DFT results

r²SCAN on r²SCAN+rVV10 geometries gives the reaction Si-O + H2O → Si-OH + H-O of one molecule with one Si-O bond in amorphous Al2SiO5 (at one 1.66 Å bond picked as typical, with the attacked Si bonded to 4 O, and the leaving O to 1 Si and 2 Al at angles of 106° and 116° to the bond) (remark: not checked against measurements; a learned potential made the glass; other bonds change too; the search is unsure in glasses with a metal) an energy of the molecule beside the bond before it reacts (relative to the free gas and the empty glass) of -0.71 eV.

PBE0-D3(BJ) on r²SCAN+rVV10 geometries gives the reaction Si-C + HCl → Si-Cl + H-C of one molecule with one Si-C bond in hybrid organosilica glass (SiCOH) with CH₂ substituted for one in four bridging oxygens (simulation cell Si₃₂C₁₆O₄₈H₃₂) (scission of one 1.9 Å bond chosen for its low-energy product, with 1 O and 3 C around the attacked silicon and 2 H and 2 Si around the leaving carbon, whose other bonds lie 108°, 109° and 117° from it) (remark: not checked against measurements; the glass is a bond-switching model) an energy of the molecule beside the bond before it reacts (relative to the free gas and the empty glass) of -0.23 eV.

r²SCAN+rVV10 gives the reaction Hf-O + H2O → Hf-OH + H-O of one molecule with one Hf-O bond in amorphous HfAl2O5 (at one 3.89 Å bond picked for a low transition state and for a low product, with the attacked Hf bonded to 6 O, and the leaving O to 1 Al and 2 Hf at angles of 64°, 67° and 134° to the bond) (remark: not checked against measurements; a learned potential made the glass; other bonds change too; the search is unsure in glasses with a metal; counted from a lower form of the glass) an energy of the molecule beside the bond before it reacts (relative to the free gas and the empty glass) of -1.22 eV.

rev-vdW-DF2 on r²SCAN+rVV10 geometries gives the reaction Si-O + H2O → Si-OH + H-O of one molecule with one Si-O bond in amorphous SiO₂ (densified) (one bond selected for low E_TS, r = 1.65 Å, CN(attacked Si) = 4 O, CN(leaving O) = 2 Si, θ(Si–O–Si) = 123°) (remark: not checked against measurements; the glass is a bond-switching model) an energy of the molecule beside the bond before it reacts (relative to the free gas and the empty glass) of -0.29 eV.